Simulation summary

Task: estimate the PBEsol on r2SCAN geometries result for V_Ta in a-Ru37Ta37N26 (arithmetic mean over sites) (remark: not checked against measurements; a learned potential made the glass; only 2 sites gave a value; sites were chosen for an easy hop of the host's atom).
Answer: barrier for a neighbouring Ta atom to hop in 1.56 eV